Crystal; Symmetry; System; Functional; Result
LaIrH₆; R3̄m; -; DFT-LDA; CBM effective mass 0.56 mₑ
Mg4ZnGa; P4/mmm; -1.5% uniaxial strain along [100]; DFT (PBEsol); theoretical VBM–CBM gap 0.00 eV